{"formula": "C-type yttria", "case": "missing oxygen atom (v_O), charge -1, spin 1/2, about C1 symmetry, nucleus: Y with 5 O at 2.25 to 2.37 Å, with the most spin", "xc": "r²SCAN on HSE06 geometries", "remark": "hardly checked against measurements for such a metal; the orbital term is left out, and may be large; the isotropic part lacks core polarization", "isotropic part of the ⁸⁹Y hyperfine tensor [MHz]": -33.8, "axial component b of the ⁸⁹Y hyperfine tensor (where A∥ = a + 2b) [MHz]": -3.64}